We ran PBEsol (partly with r2SCAN force constants) + T-matrix and Boltzmann transport on Cr on a lattice site in C [No. 227] (charge state 0, 2 unpaired spins) (remark: the same calculation in r2SCAN missed its lab check; leaves out scattering by the defect's spin or reorientation; from a small supercell, whose images affect the defect strongly) and found that its defect concentration for a 10% reduction in lattice thermal conductivity at room temperature is 1.5e+18 cm^-3 and its defect concentration for a 50% reduction in lattice thermal conductivity at room temperature is 2.2e+19 cm^-3.